Hf2ZrGe2 (P4/mbm)
functional: PET-OMat-S (machine-learned potential)
single-crystal elastic constant C44: 91.30 GPa
ν<sub>H</sub>: 0.240
longitudinal wave velocity of the polycrystalline aggregate: 4.741 km s⁻¹
polycrystalline transverse sound velocity: 2.773 km s⁻¹
Debye characteristic temperature from elastic data: 342.1 K

Ti<sub>3</sub>NbRu<sub>3</sub>Co (Amm2, #38)
functional: BEEF-vdW
remark: doubtful: it includes the strain energy of another functional's geometry
formation energy per atom: -0.53 eV atom⁻¹

Sc2Se3 (Fddd), -2% biaxial strain in the (001) plane
functional: HSEsol
theoretical smallest direct gap: 1.192 eV
experimental value: unstrained Sc2Se3 (Fddd): band gap 2.13 eV

Nb<sub>5</sub>Pb (Cmmm, #65), biaxial ε<sub>∥</sub> = +0.5%, (010) plane
functional: MACE-MPA-0 (machine-learned potential)
volume: 19.1 A^3/atom

Y2Ni3AlGe4 (P-4m2)
functional: BEEF-vdW
remark: doubtful
density of states within about 0.2 eV of the Fermi energy: 0.336 states/eV per atom

Ga<sub>2</sub>STe<sub>2</sub> (Imm2, #44)
functional: hybrid DFT (HSE06)
remark: doubtful
electron effective mass m*: 0.31 m_0

InCr<sub>4</sub>NiSe<sub>8</sub> (F-43m, #216), +2.25% [001] uniaxial strain, lateral dimensions fixed
functional: PBEsol+DMFT
theoretical band gap: 0.38 eV

MgFePd<sub>6</sub> (P4/mmm, #123), biaxial ε<sub>∥</sub> = -2%, (001) plane
functional: PBEsol+DMFT
highest long-lived on-site d-electron moment in the paramagnetic (PM) phase: 2.922 Bohr magnetons
largest unscreened (instantaneous) d-shell local moment: 3.044 Bohr magnetons

Mg<sub>3</sub>ZnSe<sub>3</sub>Te (Pmm2, #25), using the Cd<sub>3</sub>ZnSe<sub>3</sub>Te cell parameters
functional: DFT-PBEsol
bulk modulus B<sub>0</sub>: 39 GPa

C<sub>2</sub>H<sub>7</sub>ClN<sub>4</sub>O<sub>4</sub>S (P-1, #2)
functional: r2SCAN+D3(BJ)
theoretical band gap: 3.60 eV

Mg4Zn2STe5 (P3m1), on the lattice of Mg4Sn2STe5
functional: DFT (r2SCAN)
density of states within about 0.4 eV of the Fermi energy: 0.137 states/eV per atom

CaAl<sub>2</sub>SiO<sub>6</sub> (Cc, #9)
functional: DFT-PBEsol
remark: doubtful
harmonic average of the effective mass of holes over crystal directions: 8.109 m_0